formula & symmetry & system & theory & remark & result \\
\hline
CaMgSc4O8 & R3m & Cd substituting for Sc (4-fold site), 1 in 16 & optB88-vdW & doubtful: it includes the strain energy of another functional's geometry & substitution energy 7.63 eV \\
Rb₂LiCoCl₆ & P-3m1 & (11-20) slab, slab thickness = 10.3 Å & HSE06 & - & ionization energy 7.43 eV \\
MgRh₃B & Amm2 & neutral magnesium on the rhodium site (14-fold site), 30 atoms/cell & PBEsol & - & density of states within about 0.4 eV of the Fermi level 0.602 states/eV per atom \\
PtAu₅Sn₆Sb₆ & P1 & dopant pair: middle & PBEsol & doubtful & density of states within about 0.4 eV of the Fermi level 0.490 states/eV per atom \\
Mg₆Pd₂Cu & P-3m1 & (11-20) slab, slab thickness = 4.6 Å & r²SCAN+SOC & - & density of states within about 0.2 eV of the Fermi level 0.506 states/eV per atom \\
CaAgSb & Pnma & (010) slab, slab thickness = 4.6 Å & HSE06 & - & electron affinity 3.12 eV \\
Mg₂Pd₅P₂ & P4/mmm & silver substitutional on palladium (14-fold site), 1/20 substitution & r²SCAN-L & doubtful: it includes the strain energy of another functional's geometry & substitution energy 0.65 eV \\
ScBi₃O₆ & P2₁/c & (010) slab, slab thickness = 6.2 Å & r2SCAN & - & surface energy 0.54 J/m2 \\
Au₇Cd₂Ag & Cm & - & vdW-DF & - & density of states within about 0.4 eV of the Fermi level 0.277 states/eV per atom \\
CuInHfSe₄ & Imma & - & B3LYP & - & computed widest gap near the Fermi level 1.232 eV; computed gap between filled and empty levels 1.232 eV \\
Fe₄CoPt₃ & I4/mmm & - & r2SCAN & - & energy of formation -0.26 eV/atom \\
Mo₄Ge₃Si₅ & P4mm & tantalum substitutional on molybdenum (site 4 of 4), 1/16 substitution & PET-OMat-S (machine-learned potential) & - & substitution energy 0.10 eV \\
ZrTiSnS₆ & - & free-standing 2D crystal & HSE06 & - & computed widest gap near the Fermi level 1.388 eV; computed gap between filled and empty levels 1.388 eV \\
Ga2SbBi & P-4m2 & Sn substituting for Bi, 1 in 8 & PBEsol & - & substitution energy 0.04 eV \\
Ta₄Nb₄AsP₇ & Cm & neutral tantalum on the niobium site (site 3 of 4), 32-site supercell, all Δμ = 0 relative to the elemental phases & LDA & doubtful: it includes the strain energy of another functional's geometry & defect formation energy 0.18 eV \\
W4S7Te & Pm & Se substituting for S (site 7 of 7), 1 in 28 & r²SCAN+D3(BJ) & - & lattice constant a 5.547 Å; lattice constant b 3.214 Å; lattice constant c 12.83 Å; mean distance from the doped site to its 3 nearest neighbours 2.529 Å; change in volume per atom 0.545 % \\
K₂CuO₂ & I4/mmm & (110) slab, slab thickness = 10.9 Å & LDA & doubtful: it includes the strain energy of another functional's geometry & surface energy 0.44 J/m2 \\
InAuNiSn & C2/m & (010) slab, slab thickness = 4.1 Å & SOGGA & - & work function 4.26 eV \\
InCr₄CoSe₈ & F-43m & neutral cobalt on the chromium site, 28 atoms/cell & r2SCAN & - & density of states within about 0.4 eV of the Fermi level 0.223 states/eV per atom; spin polarisation near the Fermi level 89.36 %; net spin moment of the cell 16.97 μB; largest spin moment on one atom 3.168 μB \\
ScZrN₂ & P4/mmm & - & PBEsol & - & volume 11.4 Å³/atom \\
SrO₂ & Cmcm & lutetium substitutional on strontium, 1/12 substitution & r²SCAN+D3(BJ) & - & computed widest gap near the Fermi level 1.551 eV; computed gap between filled and empty levels 1.520 eV \\
Sc₂ZrCo₃ & P4/mmm & - & PBEsol & - & bulk modulus 132 GPa \\
epsilon-TiO & - & - & OFR2 & - & density of states within about 0.4 eV of the Fermi level 0.206 states/eV per atom \\
Hf₅Sb₃ & Fmmm & neutral vacant antimony site (10-fold site), 32 atoms/cell & r2SCAN & - & mean outward shift of the defect site's first shell of neighbours -0.042 Å; largest shift of a host atom 0.183 Å \\